When rhombohedral La2TeI2 (space group R-3m, No. 166) is calculated with r²SCAN+rVV10, the density is 5.73 g/cm³, the cohesive energy is 4.48 eV/atom and the states at Fermi level is 0.22 per eV per atom.
When orthorhombic Mn2Ir (space group Pnma, No. 62) is calculated with DFT (r2SCAN), the largest atomic moment is 3.73 μB, the magnetisation is 0.00 T, the size of the spin polarisation at Fermi level is 0.0 % and the lead of parallel spins over the best other order is -368 meV per magnetic atom.
We ran hybrid DFT (HSE06) on tetragonal LiTlO2 (space group I41/amd, No. 141) and found that its volume is 11.9 Å³ per atom.
We ran DFT (PBE) on tetragonal Li2EuTe2 (space group I4/mmm, No. 139) and found that its density is 5.33 g/cm³, its energy above competing phases is 116 meV/atom and its cohesive energy is 3.19 eV/atom.
When Sr2H3Br (space group P-3m1) is calculated with hybrid DFT (HSE06), the calculated least direct gap is 3.07 eV.
When triclinic AlSe6Br3 (space group P-1, No. 2) is calculated with r²SCAN+D4, the magnetic moment is 0.00 μB per atom.
When ScCuAl (space group Cmcm) is calculated with DFT (r2SCAN), the shear modulus is 67 GPa and the Young's modulus is 167 GPa.
We ran r²SCAN+rVV10 on Tl3WO3F3 (space group Pc) and found that its formation energy is -2.10 eV per atom.
When tetragonal Li7TlBi2Te (space group I4mm, No. 107) is calculated with DFT (r2SCAN), the magnetic moment is 0.00 μB per atom.
We ran DFT (r2SCAN) on orthorhombic vanadium diantimonide (space group Pnnm, No. 58) and found that its formation energy is -0.14 eV per atom.
We ran DFT (r2SCAN) on trigonal CuNi2O3 (space group P3121, No. 152) and found that its magnetic moment is 0.00 μB per atom.
When triclinic CrReO6 (space group P1, No. 1) is calculated with DFT (r2SCAN), the magnetic moment is 0.00 μB per atom.
When orthorhombic Li3CoO4 (space group Cmmm, No. 65) is calculated with r²SCAN+U, the density is 3.74 g/cm³ and the energy above competing phases is 79 meV/atom.
We ran DD-r²SCANH on tetragonal NaAlC4 (space group P42/nnm, No. 134) and found that its calculated band gap is 6.33 eV.
We ran DFT (r2SCAN) on triclinic nitrate of soda (space group P-1, No. 2) and found that its formation energy is -0.97 eV per atom. Measurements on NaNO3 (R-3c) find a formation enthalpy of -467 kJ/mol, or -0.968 eV/atom (298 K).
We ran HSEsol on cubic Cs3TlAt2I2 (space group Fm-3m, No. 225) and found that its volume is 45.2 Å³ per atom.
We ran r²SCAN+U on tetragonal Ni2O(SO4) (space group I41/amd, No. 141) and found that its magnetic moment is 0.00 μB per atom.
When monoclinic BaCeMo2O6 (space group P21, No. 4) is calculated with r²SCAN+U, the magnetic moment is 0.20 μB per atom.
We ran DFT (r2SCAN) on KBiFeOsO6 (space group R3) and found that its density is 7.81 g/cm³.
When rhombohedral CrVO3 (space group R-3, No. 148) is calculated with r²SCAN+rVV10, the formation energy is -2.59 eV per atom.
We ran DFT (r2SCAN) on triclinic RbPdAuCl4 (space group P-1, No. 2) and found that its volume is 28.2 Å³ per atom.
When cubic Li2BaMg (space group Fm-3m, No. 225) is calculated with DFT (r2SCAN), the density is 2.27 g/cm³, the energy above competing phases is 85 meV/atom, the cohesive energy is 1.68 eV/atom and the states at Fermi level is 1.01 per eV per atom.
When orthorhombic YRu2B2 (space group Fddd, No. 70) is calculated with DFT (r2SCAN), the shear modulus is 59 GPa and the Young's modulus is 161 GPa.
When tetragonal BaTaPN4 (space group I-4, No. 82) is calculated with DFT (r2SCAN), the volume is 17.8 Å³ per atom.